Simulation summary

wurtzite-structure AlN with 8.33% of its cation sites occupied by Lu, (0001)-oriented film at +1% biaxial strain, single Al44Lu4N48 special quasirandom structure | GGA-PBEsol (remark: the same calculation in r2SCAN+rVV10 missed its lab check) | electromechanical coupling factor kt²: 13.2 %
reaction Mo(EtCp)2* → Mo(EtCp)* + (EtCp)* on Mo(110) | r2SCAN+rVV10//rev-vdW-DF2 (remark: this method puts whole depositions too far uphill) | ΔE_rxn (species adsorbed separately): 0.00 eV
gas-phase reaction Sc(MeCp)3 → Sc(MeCp)2 + MeCp | r2SCAN-D4//PBE0-D3(BJ) (remark: not checked against measurements) | molar enthalpy of reaction at 298 K: 279.4 kJ/mol
non-crystalline Zn2SiO4, reaction Si-O + H2O → Si-OH + H-O of one molecule with one Si-O bond, at one 1.62 Å bond picked as typical, with the attacked Si bonded to 4 O, and the leaving O to 1 Si and 2 Zn at angles of 120° and 141° to the bond, before the molecule comes | r2SCAN+rVV10 (remark: a learned potential made the glass) | Bader effective charge of the Si being attacked: 3.23 e | AIM charge on the departing oxygen atom: -1.49 e
the aqueous cleavage of the Ge-Ge bond of Ge(GeH3)(SiH3)(OH)-GeH3 (a cluster model of SiGe) by HF2⁻, 3 further explicit waters, etchant at 1 mol/L, direct path with no adduct | PBE0-D3(BJ)/SMD//B3LYP-D4 (remark: this method missed its lab check; ωB97M-V's barriers for Ge and SiGe are far above those from measured etch rates) | activation free energy at 25 °C (largest rise from the reactants or any earlier minimum): 151.2 kJ/mol | decadic logarithm of the Eyring–Polanyi rate per bond in s⁻¹ at 25 °C with etchant at 1 mol dm⁻³: -13.7
cubic PtAl in P2_13, No. 198, Pt interstitial (Pt_i) | r2SCAN + dilute-defect thermodynamics (remark: not checked against measurements) | E_f,eff (low T, stoichiometric composition): 4.29 eV
amorphous HfO2 with 6.7 OH per nm², N atom (in C8H25N4Sn; bonded to H, 2 C and Sn; donating an H bond to O) of reacted Sn(NMe2)4 (turned into C8H25N4Sn (with H from the slab, on Hf and O)), coverage 0.84 per nm² | r2SCAN ΔSCF on r2SCAN+rVV10 geometries (remark: its lab check passed, but had no case like this; one small patch, and a learned potential made the glass; other products may be lower) | EB(N 1s) (adsorbate-free surface E_vac = 0, calibrated to one experimental line): 404.44 eV
O-loss channel forming WO(NH2)⁻ in DEA to gaseous WO2(NH2) | r2SCAN-D4//ωB97X-D3(BJ) (remark: not checked against measurements; a ground state's spin is unsure) | thermochemical onset at 0 K: 6.73 eV
clean W(110), reaction HfCp(NMe2)3 → C11H22HfN3* + H* (by C-H scission; HfCp(NMe2)3 = (cyclopentadienyl)tris(dimethylamido)hafnium) at a full inhibitor layer of 3-hexyne (bound by hexyne → C6H9* + ½ H2; 3.4 per nm²), at a gas pressure of 10 Pa, in a 1.48 nm² simulation cell | transition-state theory on rev-vdW-DF2//r2SCAN+rVV10 (remark: not checked against measurements; with estimated vibrations) | Arrhenius activation energy Ea with the adsorbed state as initial state, T = 250 °C: 2.57 eV | log k (base 10, k in s⁻¹) for the surface reaction from the adsorbed state at 250 °C: -16.5 | log10 of the reactive uptake coefficient at 250 °C: -29.9
gaseous carbon dioxide (CO2), O atom (bonded to C; one of 2 alike), isolated molecule | r2SCAN+rVV10 | length of the O–C bond: 1.16 Å
an O vacancy with added 2 H near the interface of amorphous SiO2 on amorphous InGaZnO4, 1.6 Å into the amorphous SiO2 from interface 1 | HSE06 hybrid DFT (remark: one site in one model) | total spin magnetic moment (q = 0): 0.00 μB
Al(C2H5)2F adsorbed on Al-terminated γ-TiAl(110) | optB88-vdW//rev-vdW-DF2 (remark: the same calculation in rev-vdW-DF2 missed its lab check on binding energies) | adsorption Gibbs free energy ΔG_ads(T, p) at T = 200 °C and p = 10 Pa, harmonic approximation: -0.16 eV | adsorption Gibbs free energy ΔG_ads(T, p) at T = 300 °C and p = 10 Pa, harmonic approximation: 0.13 eV | adsorption Gibbs free energy ΔG_ads(T, p) at T = 400 °C and p = 10 Pa, harmonic approximation: 0.42 eV
wurtzite AlN with 8.33% Mg and 8.33% Si on the cation sublattice, (0001) film, -2% epitaxial strain, one Al40Mg4Si4N48 SQS supercell, single-domain state | r2SCAN+rVV10 (remark: not checked against measurements) | piezoelectric modulus e33: 1.14 C/m² | piezoelectric modulus e31: -0.71 C/m² | piezoelectric modulus e15: -0.46 C/m² | substrate-clamped piezoelectric coefficient (e31,f): -1.00 C/m²
orthorhombic Ta3N5 in Cmcm, No. 63, W in an interstitial position (W_i) | HSE06 hybrid DFT (remark: this charge state isn't settled) | nearest-neighbour W–N distance, charge state +6: 1.97 Å | nearest-neighbour W–N distance, charge state +5: 2.11 Å | nearest-neighbour W–N distance, charge state +4: 2.14 Å | nearest-neighbour W–N distance, charge state +2: 2.17 Å
wurtzite AlN with Mg on 25% of the cation sites and Ta on 12.5% of the cation sites, (0001) film at 0% biaxial strain, one quasi-random Al30Mg12Ta6N48 cell, single domain | GGA-PBEsol (remark: not checked against measurements) | stiffness tensor element c11: 286 GPa | stiffness tensor element c12: 126 GPa | stiffness tensor element c13: 110 GPa | stiffness tensor element c33: 210 GPa | stiffness tensor element c44: 86 GPa
CH3CH2CH3–NiSi(010) adsorption system (nickel/silicon surface termination, Miller indices in the b < a < c setting) | r2SCAN+rVV10//rev-vdW-DF2 (remark: the same calculation in rev-vdW-DF2 missed its lab check on binding energies) | adsorption Gibbs free energy ΔG_ads(T, p) at T = 200 °C and p = 10 Pa, harmonic approximation: 0.71 eV | adsorption Gibbs free energy ΔG_ads(T, p) at T = 300 °C and p = 10 Pa, harmonic approximation: 0.93 eV | adsorption Gibbs free energy ΔG_ads(T, p) at T = 400 °C and p = 10 Pa, harmonic approximation: 1.14 eV
(0001)-oriented wurtzite-phase ZnO, surface-hydroxylated to 5.6 bridging OH groups/nm², surface Zn atom (bonded to 4 O; 1.3 Å below the adsorbate-free surface's top heavy atom; one of 2 alike) beside intact adsorbed MeOH, coverage 0.92 × 10¹⁴ cm⁻² | HSE06 ΔSCF on r2SCAN+rVV10 geometries (remark: the slab has an unscreened polarization field; the slab's own field lowers the top's lines by roughly 0.2 eV against the substrate's; its calibration, in a metal, may not carry over; a bond of the surface opens) | EB(Zn 2p3/2) (adsorbate-free surface E_vac = 0, calibrated to one experimental line): 1024.42 eV
H⁻ + InCl2⁺ ion-pair channel of gas-phase InHCl2 under electron impact | B2GP-PLYP-D3(BJ)//ωB97X-D3(BJ) (remark: not checked against measurements) | thermochemical onset at 0 K: 10.36 eV
the gas-phase dissociative ionization e⁻ + GaCl(NMe2)2 → GaCl(NMe2)⁺ + NMe2 + 2 e⁻ | ωB97M-V//ωB97X-D3(BJ) (remark: not checked against measurements) | thermochemical onset at 0 K: 10.31 eV
tetragonal Hf9Ni11 in I4/m, No. 87, r²SCAN geometry | r2SCAN + spin-orbit coupling + Boltzmann transport with a constant mean free path (remark: the same calculation in r2SCAN missed its lab check) | ordinary Hall coefficient R0 at 295 K in a weak field parallel to a (negative for electron-like carriers): 2.66 ×10⁻¹⁰ m³/C | ordinary Hall coefficient R0 in the low-field limit (T = 295 K, H ∥ c, negative for electrons): 8.03 ×10⁻¹⁰ m³/C | ordinary Hall coefficient R0 in the weak-field limit at 295 K, averaged over directions (negative for electron-like carriers): 4.45 ×10⁻¹⁰ m³/C
bare Rh(111), reaction Et* + H* → C2H6 (ligand's removal by adsorbed hydrogen; following C2H6 → Et* + H*), 0.99 nm² cell | transition-state theory on RPBE//r2SCAN+rVV10 (remark: not checked against measurements; its electronic state is in doubt; r2SCAN+rVV10's magnetism here may be an artefact) | log₁₀ of the first-order rate constant for barrier crossing at 100 °C, in s⁻¹: 8.8 | log₁₀ of the first-order rate constant for barrier crossing at 200 °C, in s⁻¹: 9.9 | log₁₀ of the first-order rate constant for barrier crossing at 300 °C, in s⁻¹: 10.6 | log₁₀ of the first-order rate constant for barrier crossing at 400 °C, in s⁻¹: 11.1
(La, F)-codoped Pbcn HfO2 with 12.5% of the cations replaced by La and 6.25% of the anions by F, zero pressure, one Hf28La4O60F4 SQS | HSE06 on r2SCAN+rVV10 geometries (remark: not checked against measurements) | relative energy with respect to the ferroelectric Pca2_1 phase: -15.8 meV per formula unit
amorphous indium-zinc oxide (2:1 In:Zn), In atom (bonded to 6 O; 3.06 Å from the defect) at interstitial H (charge -1; as H on metal; nearest metals In at 1.9 Å, In at 1.9 Å, In at 3.0 Å, In at 3.1 Å and In at 3.4 Å) | r2SCAN meta-GGA (remark: not checked against measurements; a learned potential made the glass; the structure isn't a minimum in HSE06; usually not the lowest form at this charge; without the cell's charged background, about 0.2 eV higher per unit of positive charge; with the core hole its sign may differ) | initial-state ΔBE(In 1s) vs. the In mean in the defect-free film: 0.07 eV | In 1s binding energy shift in the initial-state approximation, relative to the same atom without the defect: 0.02 eV
bare alpha-Al2O3 (0001), surface Al atom (bonded to 3 O, and to N of the adsorbate; 0.3 Å above the adsorbate-free surface's top heavy atom) beside intact adsorbed SiH2(NEt2)2, coverage 0.73 × 10¹⁴ cm⁻² | HSE06 ΔSCF on r2SCAN+rVV10 geometries (remark: its lab check passed, but had no case like this; partly dissociated, with a bond stretched by over 18%; its calibration, in a metal, may not carry over) | EB(Al 2p3/2) (adsorbate-free surface E_vac = 0, calibrated to one experimental line): 77.74 eV
zinc-blende-type Al0.67Sc0.33N alloyed with Si, with cation-site fractions of 6.25% Si and 2.08% compensating vacancies, zero pressure, one Al28Sc16Si3N48 SQS | r2SCAN+rVV10 | effective coordination number of N: 3.6 | mean bond distance of N to its bonded neighbours: 1.928 Å
acid hydrolysis of the Si–N bond in the silicon nitride cluster model Si(NH2)(OH)2-NH2 by H3O⁺ in aqueous solution, associative alternative to the lowest reaction path identified, at 1 M etchant with 3 more explicit waters | PBE0-D3(BJ)/SMD//B3LYP-D4 (remark: this method missed its lab check; ωB97M-V's Si-N barriers are far below those from measured etch rates) | activation free energy at 25 °C (largest rise from the reactants or any earlier minimum): 32.9 kJ/mol
Be,O-codoped wurtzite Al0.75Sc0.25N with 4.17% of the cation sites occupied by Be and 4.17% of the anion sites by O, σ = 0, monodomain, single SQS configuration, Al34Sc12Be2N46O2 | r2SCAN meta-GGA (remark: not checked against measurements) | piezoelectric modulus e33: 2.22 C/m² | piezoelectric modulus e31: -0.65 C/m² | piezoelectric modulus e15: -0.24 C/m² | substrate-clamped piezoelectric coefficient (e31,f): -1.79 C/m²
amorphous Ga2O3 (a-Ga2O3), O atom (bonded to 4 Ga; 3.08 Å from the defect) at an O vacancy holding one H (charge +1; as H on metal; the missing O was bonded to 3 Ga; nearest metals Ga at 1.7 Å, Ga at 2.0 Å, Ga at 2.0 Å, Ga at 2.9 Å and Ga at 3.1 Å) | r2SCAN meta-GGA (remark: such values missed their lab check; a learned potential made the glass; the sign means little, as η is near 1) | NQCC C_Q for ¹⁷O: 2.38 MHz | asymmetry ηQ of the quadrupole coupling tensor: 0.90
gaseous LuOF, name: fluorooxolutetium | ωB97M-V//ωB97X-D3(BJ) | O 2p character of the orbital vacated on vertical ionization: 85 % | fraction of the vertically ionized orbital outside the occupied free-atom shells: 6 % | r_rms of the orbital vacated on vertical ionisation: 1.2 Å
a 3-atom Mo cluster on monolayer 1T-PtSe2 | r2SCAN+rVV10 (remark: a lower structure may have been missed; this method missed its lab check; reactions weren't searched for, so a lower one may exist) | energy of the configuration with broken surface bonds relative to the lowest-energy intact one: -5.68 eV
clean Ru(0001), (cyclopentadienyl)tris(dimethylamido)hafnium adsorbed on a full inhibitor layer of butanal (bound by butanal → C4H7O* + ½ H2; 3.8 per nm²), less one molecule per cell,, at a gas pressure of 10 Pa, in a 1.57 nm² simulation cell | transition-state theory on r2SCAN+rVV10 (remark: not checked against measurements; the inhibitors move aside, over an unknown barrier; with estimated vibrations) | log10 of the fractional coverage of physisorbed or chemisorbed intact molecules in equilibrium with the gas at 250 °C, not counting reactions: -6.9
the gas-phase reaction HfI4 + Si(OH)(OSiH3)3 → Hf(OSi(OSiH3)3)I3 + HI, second reactant: a molecular model of a lone silanol; surface modeled: silica | transition-state theory with Eckart tunneling on r2SCAN-D4//ωB97X-D3(BJ) (remark: not checked against measurements; another of the model's groups binds in the highest saddle, which may lie too low; overstated, as the saddle lies below the reactants) | base-10 logarithm of the limiting high-pressure rate constant k∞ in cm³ molecule⁻¹ s⁻¹ at 100 °C: -16.8 | base-10 logarithm of the limiting high-pressure rate constant k∞ in cm³ molecule⁻¹ s⁻¹ at 200 °C: -16.9 | base-10 logarithm of the limiting high-pressure rate constant k∞ in cm³ molecule⁻¹ s⁻¹ at 300 °C: -16.9 | base-10 logarithm of the limiting high-pressure rate constant k∞ in cm³ molecule⁻¹ s⁻¹ at 400 °C: -16.9